{"compound": "TaW2", "space_group": "Fmmm", "system": "(001) surface, 20.3 Å film", "method": "DFT-PBE", "density of states within about 0.2 eV of the Fermi level [states/eV per atom]": 0.563}